Computed values

Crystal  Symmetry  Case  Functional  Result
Cu2MgSiTe4  I-42m  Cu vacancy (VCu), in the growth limit that most favours this defect  r2SCAN+rVV10 with HSE06 band edges  energy of formation for net charge 0 with the electron chemical potential at the VBM 0.59 eV; energy of formation for net charge -1 with the electron chemical potential at the VBM 0.66 eV
KSn2Br6  C2/m  -  r2SCAN+rVV10  interlayer spacing in the crystal 8.81 Å; shortest interlayer contact 3.25 Å